First-principles data

Compound	Case	Functional	Remark	Result
hydroxylated α-Al$_{2}$O$_{3}$(0001) (15.3 bridging OH/nm²)	surface Al atom (bonded to 5 O; 1.4 Å below the adsorbate-free surface's top heavy atom) beside intact adsorbed AlMe, adsorbed at a surface density of 0.73 × 10¹⁴ per cm²	PBEsol ΔSCF on r2SCAN+rVV10 geometries	its lab check passed, but had no case like this; its calibration, in a metal, may not carry over; at best metastable, as a reacted form is lower; a bond of the surface opens	core-level Al 2p3/2 binding energy (from the vacuum level of the adsorbate-free surface, calibrated to one measured line) 77.68 eV
bare RuAl(110) surface	surface Al atom (bonded to 6 Ru and 3 Al, and to Cl of the adsorbate; level with the adsorbate-free surface's top heavy atom; one of 2 alike) beside reacted SiMe2Cl2 (split into C2H6Si (on Ru) and 2 × Cl (on Al and Ru)), adsorbed at a surface density of 1.00 × 10¹⁴ per cm²	RPBE ΔSCF on r2SCAN+rVV10 geometries	its lab check passed, but had no case like this; its calibration, in a metal, may not carry over; other products may be lower	core-level Al 2p3/2 binding energy (from the Fermi level, calibrated to one measured line) 72.30 eV
bare NiAl(110) surface	surface Al atom (bonded to 6 Ni and 4 Al, and to Br of the adsorbate; level with the adsorbate-free surface's top heavy atom) beside reacted HBr (split into Br (on Al and Ni) and H (on Ni)), adsorbed at a surface density of 1.08 × 10¹⁴ per cm²	PBEsol ΔSCF on r2SCAN+rVV10 geometries	its lab check passed, but had no case like this; its calibration, in a metal, may not carry over; other products may be lower	core-level Al 2p3/2 binding energy (from the Fermi level, calibrated to one measured line) 72.86 eV
bare AlN(10$\bar{1}$0) surface	surface Al atom (bonded to 3 N, and to F of the adsorbate; level with the adsorbate-free surface's top heavy atom; Al-N 1.82 to 2.05 Å, Al-adsorbate F 1.76 Å) beside intact adsorbed WF6, adsorbed at a surface density of 1.08 × 10¹⁴ per cm²	HSE06 ΔSCF on r2SCAN+rVV10 geometries	its lab check passed, but had no case like this; partly dissociated, with a bond stretched by over 18%; its calibration, in a metal, may not carry over; at best metastable, as a reacted form is lower	core-level Al 2p3/2 binding energy (from the vacuum level of the adsorbate-free surface, calibrated to one measured line) 79.21 eV